First-principles data

* Hf2CSn (R3m), V_Hf^{0} (site 1 of 2), 28-atom cell, from the pure elements: optPBE-vdW (remark: doubtful: it includes the strain energy of another functional's geometry) defect formation energy 3.82 eV
* Pt2AuCu2Pd3 (C2/m): DFT-r2SCAN density of states within about 0.4 eV of the Fermi level 0.844 states/eV per atom
* CsZn4P2As (P4/mmm), B substituting for Zn, 1 in 16: DFT-HSE06 calculated widest gap near the Fermi level 0.207 eV, calculated gap between filled and empty levels 0.000 eV
* WC-type niobium nitride, Y_Nb, 1 in 18: HISS density of states within about 0.4 eV of the Fermi level 0.206 states/eV per atom
* hexagonal YH3O3(0001) (P6_3/m), 7.0 Å film: vdW-DF3-opt1 electron affinity 1.83 eV
* Zr3SnN (Cmcm), O_N, 1 in 6: MACE-MPA-0 (machine-learned potential) substitution energy -1.53 eV
* orthorhombic perovskite calcium hafnium sulfide: DD-r2SCANH calculated widest gap near the Fermi level 2.554 eV, calculated gap between filled and empty levels 2.554 eV
* Ca2ZnN2 (I4/mmm), Cu_Zn, 1 in 5: PBE0 calculated gap between filled and empty levels 0.000 eV
* Ga5Al2As7 (Imm2): DFT-HSE06 calculated widest gap near the Fermi level 1.730 eV, calculated gap between filled and empty levels 1.730 eV
* ordered Zr0.625Ti0.375N (Cmm2), V_Ti^{0} (site 1 of 2), 32-atom cell: r2SCAN+D3(BJ)-ATM density of states within about 0.4 eV of the Fermi level 0.326 states/eV per atom
* BaSr3PBr5 (Imm2): DFT-HSE06 energy of formation -2.14 eV/atom
* In5GaAs2Sb4(100) (C2), 20.1 Å film: DFT-HSE06 calculated band gap 0.56 eV